Computed values

3R-AgGaO2; r2SCAN meta-GGA; formation energy -1.4 eV per atom
orthorhombic MgPd3 (No. 59); r2SCAN meta-GGA; formation energy -0.5 eV per atom
NiAs-type IrSn; RPA@r2SCAN; formation energy -0.3 eV per atom
rhombohedral TiNi4 (No. 166); SevenNet-0 (machine-learned potential); formation energy 0.0 eV per atom
orthorhombic SrMg2AsP (No. 67), 2 + 2 superlattice; r2SCAN meta-GGA; formation energy -1.0 eV per atom
delafossite CuAlO2 (No. 166); RPA@r2SCAN; formation energy -2.4 eV per atom
Ag2ZnGeTe4 (I-4); PET-OMat-S (machine-learned potential); formation energy -0.2 eV per atom
trigonal Mg4NiPdAl2 (No. 164), 2 + 2 superlattice; MACE-MPA-0 (machine-learned potential); formation energy -0.4 eV per atom